LaThN2Cl (P3m1), temperature: 300
functional: Boltzmann equation in r2SCAN
average lattice thermal conductivity at room temperature from the Boltzmann transport equation with r2SCAN: 7.23 W/m·K

B<sub>3</sub>O<sub>6</sub>Sb (C2)
functional: r2SCAN+rVV10
magnetic moment per atom: 0.0 μB/atom